Simulation summary

Formula & Symmetry & Functional & Remark & Result \\
\hline
Cu2Ni3Pt & P-3m1 & PET-OMat-S (machine-learned potential) & - & G_H 76.14 GPa; Young's modulus E in the Hill approximation 200.7 GPa; elastic stiffness constant C11 314.5 GPa; elastic stiffness constant C12 124.8 GPa; elastic stiffness constant C13 113.5 GPa; elastic stiffness constant C33 319.8 GPa \\
AgMgPd2 & P4/mmm & MACE-MPA-0 (machine-learned potential) & - & G_H 41.64 GPa; Young's modulus E in the Hill approximation 110.6 GPa; elastic stiffness constant C11 154.0 GPa; elastic stiffness constant C12 70.37 GPa; elastic stiffness constant C13 98.57 GPa; elastic stiffness constant C33 125.0 GPa \\
Al4CoMn4Rh7 & P-43m & SevenNet-0 (machine-learned potential) & - & G_H 49.70 GPa; Young's modulus E in the Hill approximation 138.0 GPa; elastic stiffness constant C11 240.4 GPa; elastic stiffness constant C12 187.6 GPa; elastic stiffness constant C44 75.79 GPa; ν (Hill average) 0.388 \\
AlAsB2N2 & P3m1 & PET-MAD-S 1.6 (machine-learned potential) & - & G_H 106.6 GPa; Young's modulus E in the Hill approximation 268.5 GPa; elastic stiffness constant C11 295.4 GPa; elastic stiffness constant C12 154.2 GPa; elastic stiffness constant C13 71.42 GPa; elastic stiffness constant C33 500.4 GPa \\
Co4Ir2NiRh & P4/mmm & r2SCAN meta-GGA & doubtful & G_H 103.2 GPa; Young's modulus E in the Hill approximation 269.6 GPa; elastic stiffness constant C11 313.4 GPa; elastic stiffness constant C12 170.3 GPa; elastic stiffness constant C13 201.1 GPa; elastic stiffness constant C33 313.9 GPa \\
Bi2CaCu2Na2 & R-3m & PET-MAD-S 1.6 (machine-learned potential) & - & G_H 23.44 GPa; Young's modulus E in the Hill approximation 57.23 GPa; elastic stiffness constant C11 93.57 GPa; elastic stiffness constant C12 31.19 GPa; elastic stiffness constant C13 15.45 GPa; elastic stiffness constant C33 35.98 GPa \\
PbRb2Se4Sn2 & C2/m & PET-OMat-S (machine-learned potential) & - & G_H 8.47 GPa; Young's modulus E in the Hill approximation 22.03 GPa; ν (Hill average) 0.301; polycrystalline longitudinal sound velocity 2.435 km/s; speed of sound (shear waves, polycrystal) 1.300 km/s; elastic Debye temperature θ_D 133.1 K \\
Ag3LaZr2 & P4/mmm & SevenNet-l3i5 (machine-learned potential) & - & G_H 13.34 GPa; Young's modulus E in the Hill approximation 37.83 GPa; elastic stiffness constant C11 81.15 GPa; elastic stiffness constant C12 79.08 GPa; elastic stiffness constant C13 67.70 GPa; elastic stiffness constant C33 99.12 GPa \\
Sr2LaNbO6 & C2/m & SevenNet-l3i5+D3(BJ) (machine-learned potential) & - & G_H 47.11 GPa; Young's modulus E in the Hill approximation 125.5 GPa; ν (Hill average) 0.332; polycrystalline longitudinal sound velocity 5.858 km/s; speed of sound (shear waves, polycrystal) 2.935 km/s; elastic Debye temperature θ_D 395.1 K \\
Ag2AuSn4 & C2/m & PET-OMat-S (machine-learned potential) & - & G_H 11.04 GPa; Young's modulus E in the Hill approximation 31.08 GPa; ν (Hill average) 0.408; polycrystalline longitudinal sound velocity 2.908 km/s; speed of sound (shear waves, polycrystal) 1.145 km/s; elastic Debye temperature θ_D 132.1 K \\
Li2Rb2Te4Zr & C222 & r2SCAN meta-GGA & - & G_H 7.83 GPa; Young's modulus E in the Hill approximation 19.78 GPa; ν (Hill average) 0.263; polycrystalline longitudinal sound velocity 2.474 km/s; speed of sound (shear waves, polycrystal) 1.403 km/s \\
CoGaNi2 & P4/mmm & MACE-MPA-0 (machine-learned potential) & - & G_H 75.00 GPa; Young's modulus E in the Hill approximation 195.9 GPa; elastic stiffness constant C11 208.9 GPa; elastic stiffness constant C12 144.8 GPa; elastic stiffness constant C13 139.1 GPa; elastic stiffness constant C33 255.5 GPa \\
As3PSn4 & Pm-3m & DFT (PBEsol) & - & G_H 41.04 GPa; Young's modulus E in the Hill approximation 104.2 GPa; elastic stiffness constant C11 164.2 GPa; elastic stiffness constant C12 31.22 GPa; elastic stiffness constant C44 29.40 GPa; ν (Hill average) 0.270 \\
Ag14CoIr & Cmmm & PET-OMat-S (machine-learned potential) & - & G_H 28.07 GPa; Young's modulus E in the Hill approximation 76.88 GPa; ν (Hill average) 0.369; polycrystalline longitudinal sound velocity 3.569 km/s; speed of sound (shear waves, polycrystal) 1.625 km/s; elastic Debye temperature θ_D 211.3 K \\
Ti4MoWNi2 & P4/mmm & SevenNet-l3i5 (machine-learned potential) & - & G_H 50.05 GPa; Young's modulus E in the Hill approximation 137.1 GPa; elastic stiffness constant C11 258.2 GPa; elastic stiffness constant C12 130.2 GPa; elastic stiffness constant C13 145.0 GPa; elastic stiffness constant C33 226.6 GPa \\
Hf2TaTiO8 & C222 & PET-OMat-S (machine-learned potential) & - & G_H 43.58 GPa; Young's modulus E in the Hill approximation 120.5 GPa; ν (Hill average) 0.383; polycrystalline longitudinal sound velocity 5.586 km/s; speed of sound (shear waves, polycrystal) 2.437 km/s; elastic Debye temperature θ_D 344.4 K \\
CuFe2Pd9 & P4/mmm & PET-OMat-S (machine-learned potential) & - & G_H 57.93 GPa; Young's modulus E in the Hill approximation 153.5 GPa; elastic stiffness constant C11 188.8 GPa; elastic stiffness constant C12 123.9 GPa; elastic stiffness constant C13 125.5 GPa; elastic stiffness constant C33 189.0 GPa \\
Br2PSbSr4 & P21/m & PET-OMat-S (machine-learned potential) & - & G_H 12.31 GPa; Young's modulus E in the Hill approximation 31.22 GPa; ν (Hill average) 0.268; polycrystalline longitudinal sound velocity 3.166 km/s; speed of sound (shear waves, polycrystal) 1.783 km/s; elastic Debye temperature θ_D 179.6 K \\
Cd3I3Sb & Pm & DFT (PBEsol) & - & G_H 5.10 GPa; Young's modulus E in the Hill approximation 13.48 GPa; ν (Hill average) 0.321; polycrystalline longitudinal sound velocity 1.974 km/s; speed of sound (shear waves, polycrystal) 1.014 km/s \\
Hf2Ru6Sc3Ta & Cmmm & SevenNet-l3i5 (machine-learned potential) & - & G_H 54.24 GPa; Young's modulus E in the Hill approximation 148.7 GPa; ν (Hill average) 0.370; polycrystalline longitudinal sound velocity 4.955 km/s; speed of sound (shear waves, polycrystal) 2.248 km/s; elastic Debye temperature θ_D 296.4 K \\
CoPt3 & I4/mmm & PET-OMat-S (machine-learned potential) & - & G_H 74.02 GPa; Young's modulus E in the Hill approximation 199.0 GPa; elastic stiffness constant C11 277.0 GPa; elastic stiffness constant C12 184.6 GPa; elastic stiffness constant C13 177.1 GPa; elastic stiffness constant C33 284.0 GPa \\
Al3BGaP5 & R3m & GFN1-xTB (tight binding) & - & G_H 38.83 GPa; Young's modulus E in the Hill approximation 100.5 GPa; elastic stiffness constant C11 132.7 GPa; elastic stiffness constant C12 60.93 GPa; elastic stiffness constant C13 44.61 GPa; elastic stiffness constant C33 164.9 GPa \\
Co4FeMn3 & Pmmm & PET-OMat-S (machine-learned potential) & - & G_H 94.05 GPa; Young's modulus E in the Hill approximation 235.0 GPa; ν (Hill average) 0.249; polycrystalline longitudinal sound velocity 5.888 km/s; speed of sound (shear waves, polycrystal) 3.403 km/s; elastic Debye temperature θ_D 495.9 K \\
Ag2CuInLa4 & R-3m & PET-MAD-S 1.6 (machine-learned potential) & - & G_H 12.49 GPa; Young's modulus E in the Hill approximation 34.72 GPa; elastic stiffness constant C11 69.90 GPa; elastic stiffness constant C12 49.21 GPa; elastic stiffness constant C13 37.63 GPa; elastic stiffness constant C33 84.16 GPa \\